Calculated properties

substitutional Si on the Al site at the Σ5(210)[001] symmetric tilt grain boundary of CsCl-type NiAl, areal solute density 1.36 atoms/nm² by r2SCAN → shortest Si–Ni interatomic distance 2.31 Å, shortest Si–Al interatomic distance 2.84 Å, Q_Bader of solute Si 0.28 e, normal expansion relative to the clean grain boundary -0.01 Å